MACE-MPA-0 (machine-learned potential) predicts that MoSi4C5 in P3m1 has an incompressibility of 192 GPa.
PET-MAD-S 1.6 (machine-learned potential) predicts that MgHg2Zn2Se5 in I-4m2 has an incompressibility of 52 GPa.
PET-OMat-S (machine-learned potential) predicts that PdCuZnAl in F-43m has an incompressibility of 132 GPa.
rVV10 gives Ca2CdI2Br4 in C2/m an incompressibility of 17 GPa.
HSE06 gives Ca2AuGa in Fm-3m an incompressibility of 44 GPa.
PBEsol gives LaNiSiN in P4/nmm an incompressibility of 150 GPa.
r2SCAN predicts that La3Mg2Ga in P-3m1 has an incompressibility of 40 GPa.
PET-OMAD-S (machine-learned potential) predicts that CsRbAlGaS4 in C2 has an incompressibility of 15 GPa.
PBEsol predicts that Hf2MnFeRu4 in I4/mmm has an incompressibility of 218 GPa.
Stillinger-Weber (force field) gives Cd2Hg3S3Se2 in Imm2 an incompressibility of 60 GPa.
r2SCAN gives PbMgZn2Se2Te2 in Cm an incompressibility of 30 GPa.
r2SCAN gives RuIr3Ga4 in Im-3m an incompressibility of 246 GPa.
PET-OMAD-S (machine-learned potential) predicts that Zr3Pt4As4 in I-42m has an incompressibility of 112 GPa.
HISS predicts that Ti3Cr2 in R-3m has an incompressibility of 176 GPa.
optPBE-vdW gives Ti3Mo2Cu in P4/mmm an incompressibility of 146 GPa.
PBEsol gives Zr3Zn in Pm-3n an incompressibility of 106 GPa.
PET-MAD-S 1.6+D3(BJ) (machine-learned potential) predicts that InSbSTe2 in C2/m has an incompressibility of 30 GPa.
HSE06 gives IrAgCu2 in P4/mmm an incompressibility of 154 GPa.
PET-OMat-S (machine-learned potential) gives MgHg2S3 in Cc an incompressibility of 51 GPa.
PBEsol gives SrPb2Br5Cl in Cm an incompressibility of 11 GPa.
PET-OMat-S (machine-learned potential) predicts that BaAl2Si2 in P-3m1 has an incompressibility of 51 GPa.
PBEsol predicts that LaPtP in P-6m2 has an incompressibility of 126 GPa.
PET-OMat-S (machine-learned potential) predicts that GaAl2B2N5 in R3m has an incompressibility of 221 GPa.
PET-OMat-S (machine-learned potential) gives HfSi2GeO8 in Cmm2 an incompressibility of 227 GPa.